DFT results

PBEsol run on LaSSeY [#160], neutral vacant yttrium site (VY), 28-atom cell finished: near-Fermi-level density of states (DOS, window half-width ≈ 0.4 eV) = 0.430 states/eV per atom
r2SCAN run on Au6Cu3Ga2 [#2], neutral antisite gold on the gallium sublattice (AuGa), 33-atom cell finished: near-Fermi-level density of states (DOS, window half-width ≈ 0.4 eV) = 0.272 states/eV per atom
MS-B86bl run on Sc2TaB2 [C2/c] finished: near-Fermi-level density of states (DOS, window half-width ≈ 0.4 eV) = 0.708 states/eV per atom
r2SCAN run on AgCu4Gd [#216] finished: near-Fermi-level density of states (DOS, window half-width ≈ 0.4 eV) = 0.462 states/eV per atom, spin polarisation of the electronic states near the Fermi level = -7.80 %, maximum spin magnetic moment on a single atom = 7.137 μB